Calculated properties

| Crystal | Space group | System | Method | Calculated bandgap [eV] |
|---|---|---|---|---|
| hafnium zirconate | P-4m2, #115 | pressurized to 3 GPa | B3LYP | 6.26 |
| ZrSnPtSe6 | R3, #146 | - | LDA | 0.34 |